DFT results

Formula; Space group; Functional; Average DOS within approximately ±0.2 eV of the Fermi level [states/eV per atom]
PdNiSi2; P21/m, #11; WC; 0.352